Calculated properties

Compound  Space group  System  Theory  Remark  Result
amorphous La2Si2O7 network  -  reaction Si-O + HBr → Si-Br + H-O of one molecule with one Si-O bond, for one 1.68 Å Si–O bond chosen for a low-energy transition state, attacked Si bonded to 4 O, leaving O bonded to 2 Si and 1 La at 115° and 122° to that bond  r2SCAN+rVV10  a learned potential made the glass; other bonds change too; the molecule splits at another bond first  zero-point vibrational energy correction to the reaction energy (isolated molecule and bare glass as reactants) 0.15 eV
surface step TiCl_ads → Ti_ads + Cl_ads on Al3Ti(110) (Al-terminated) with 10.7 C per nm² preadsorbed  -  slab area 1.4 × 10⁻¹⁴ cm² per cell  harmonic transition-state theory on RPBE//rev-vdW-DF2  the surface itself rearranges; an adsorbed state may be short-lived; the layer has a lower arrangement that the search missed; may include a further rebuilding of the surface  log10 kf(200 °C) in s⁻¹ 10.2; log10 kf(300 °C) in s⁻¹ 10.6; log10 kf(400 °C) in s⁻¹ 10.8
bilayer of H-WSTe (S-W-Te from the bottom) on H-WSTe (Te-W-S from the bottom) midway between AbA BaB and AbA CbC stacking  -  site order: bottom to top, uppercase = anion  r2SCAN+rVV10  not checked against measurements  ΔE_tot w.r.t. AbA BaB stacking 15.32 meV per unit cell; vertical separation between the closest atomic planes of neighboring layers 3.163 angstrom
an O vacancy near the interface of orthorhombic Hf0.5Zr0.5O2(100) on amorphous Al2O3  -  2.3 Å into the amorphous Al2O3 from interface 1, total charge 0, reaction: the O vacancy + H2 → 2 H on its cations  r2SCAN + transition-state theory with a kT/h prefactor  one path at one site in one model; not checked against measurements  decadic logarithm of the forward rate constant in 1/s, corrected for zero-point energy, at 125 °C 3.3; decadic logarithm of the forward rate constant in 1/s, corrected for zero-point energy, at 400 °C 7.5; log10(k_rev/s⁻¹) with zero-point energy correction at 125 °C -13.1; log10(k_rev/s⁻¹) with zero-point energy correction at 400 °C -2.2
the reaction SiH2I2* → SiH2I* + I* on Si-terminated NbSi2(10-12) precovered with 13.7 Si per nm²  -  1.53 nm² cell  r2SCAN+rVV10//rev-vdW-DF2  the same calculation in rev-vdW-DF2 missed its lab check on clean surfaces' barriers; the layer has a lower arrangement that the search missed  intrinsic activation energy of the surface step, from the adsorbed reactant 0.26 eV; transition-state energy relative to the gas-phase reactant -0.37 eV
S on O's site near the interface of amorphous HfO2 on monolayer MoS2  -  1.2 Å into the amorphous HfO2 from interface 1, at a site bonded to 3 Hf  HSE06+D3(BJ)  one site in one model  net spin polarization N↑ − N↓ in charge state +5 1 μ_B; shortest interatomic distance from the S atom to a bonded neighbour, O, charge state +5 1.511 angstrom; IAO charge on the sulfur atom (q = +5) 1.24 e; highest Hirshfeld atomic spin density, on S, q = +5 0.45 μ_B
AlN(10-10), otherwise clean  -  reaction N2H4(g) + H* → N2H3* + H2(g) (exchange with a surface group; the molecule's H atom bonds to the surface group's H atom, and the rest of the molecule stays on the surface) at a surface Al atom, simulation box cross-sectional area: 1.23 nm2  r2SCAN+rVV10  -  vibrational zero-point contribution to the adsorption energy ΔE_ads in the pre-reaction complex 0.07 eV; ZPE(separated products) − ZPE(separated reactants) -0.19 eV
amorphous Ga-Zn mixed oxide with a molar Ga-to-Zn ratio of 1:2  -  O atom (neighbours Zn at 1.90 Å (which has 4 O), Zn at 1.98 Å (4 O), Zn at 1.98 Å (4 O), Zn at 2.03 Å (4 O)), quenched structure 4, no defects, broadening of 1 eV, energy axis shifted so the ZnO peak matches experiment  LAK with a full core hole on r2SCAN geometries  such values missed their lab check; a learned potential made the glass  O K-edge absorption onset at a cross section of 0.25 Mb 532.19 eV; center of gravity of the O K-edge absorption from 528 to 548 eV 538.41 eV; O K-edge XANES peak energy (peak 1 of 3) 534.9 eV; O K-edge XAS peak position (peak 2 of 3) 542.5 eV; O K-edge photoabsorption peak location (no. 3 of 3) 545.7 eV
theta-aluminum(III) oxide  -  oxygen divacancy (VO–VO), charge +1, spin 1/2, on the O site with 3 Al at a mean 1.83 Å and the O site with 3 Al at a mean 1.79 Å, about C1 symmetry, nucleus: Al with 2 O at 1.78 to 1.81 Å, with the most spin  r2SCAN on HSE06 geometries  this charge is never the stable one; the isotropic part lacks core polarization  isotropic ²⁷Al HFCC 7.17 MHz; b(²⁷Al) = (A∥ − A_iso)/2 27.4 MHz
Ru  P63/mmc  cleavage through a sheet of Mn on Ru sites in the (0001) plane, 3.95 Mn per nm² or 1 per 4 primitive cells of the plane, neutral cell, cut between atomic planes 2.13 Å apart  r2SCAN+rVV10 on r2SCAN geometries  the same calculation in r2SCAN missed its lab check; r2SCAN probably overstates the clean faces' magnetism  change in relaxed cleavage energy per manganese atom (energy of segregation from the crystal to the cleaved surface, negative means embrittlement) -0.58 eV; relaxed (W_sep − W_sep,pure)/W_sep,pure -5.6 %
platinum dialuminide  Fm-3m, cubic  fluorite type, confining pressure 4 GPa, shear on (001) toward [110], other stresses free to relax, stress and strain taken from the pressurized cell  DFT-r2SCAN  past the first instability in r2SCAN  minimum eigenvalue of the acoustic tensor at 10.5% shear strain 1.2 GPa; minimum eigenvalue of the acoustic tensor at 14% shear strain -4.0 GPa; minimum eigenvalue of the acoustic tensor at 21% shear strain -24.1 GPa; minimum eigenvalue of the acoustic tensor at 35% shear strain -22.2 GPa
B-doped silica glass with B/Si = 4/15 (simulated as Si30B8O72)  -  reaction Si-O + HCl → Si-Cl + H-O of one molecule with one Si-O bond, at one 1.63 Å bond picked for a low product, with the attacked Si bonded to 4 O, and the leaving O to 1 B and 1 Si at an angle of 137° to the bond, at the transition state  r2SCAN+rVV10  the glass is a bond-switching model  QTAIM charge of the attacked Si center 3.23 e; net Bader charge on the departing O -1.54 e; Bader charge q of the Cl from the incoming molecule -0.64 e; Bader charge q(H) of the transferred atom 0.58 e
m-hafnium(IV) oxide  -  complex of hydrogen in an interstitial position and a substitutional scandium impurity at the hafnium site (H_i–Sc_Hf), global-minimum configuration found for each charge state  DD-r2SCAN  not checked against measurements  (+1/0) charge transition level above the VBM 0.82 eV; dε(+1/0)/dP, referenced to the VBM -4 meV/GPa; rate of change with pressure of EC − ET for the (+1/0) level 11 meV/GPa
perovskite-type PbTiO3  -  (111) film at -2% biaxial strain, space group P1, pseudocubic axes a ≤ b ≤ c, single domain at 0 K and fixed strain  DFT-PBEsol  the same calculation in r2SCAN+rVV10 missed its lab check; functionals give different space groups; the cell is polar, so this may be a frozen ferroelectric's response  orientationally averaged static dielectric constant 185; static k value in the film thickness direction 94.2; εa(0) 288; static permittivity in the b direction 151; c-axis static dielectric constant 116
the reaction NiCp(NO)* → Ni(cyclo[CCHCHCHCH])(NO)* + H* on Ni-terminated δ-Ni2Si(100) (axes b < a < c) precovered with 4.8 I per nm²  -  1.05 nm² cell  optB88-vdW//rev-vdW-DF2  the same calculation in rev-vdW-DF2 missed its lab check on clean surfaces' barriers  intrinsic activation energy of the surface step, from the adsorbed reactant 1.31 eV; transition-state energy relative to the gas-phase reactant -0.20 eV
perovskite KTaO3:Na (1 Na_K per 8 f.u.)  -  no external stress  DFT-PBEsol  not checked against measurements  formation energy relative to 0.875 perovskite KTaO3 + 0.125 perovskite NaTaO3 12.1 meV per formula unit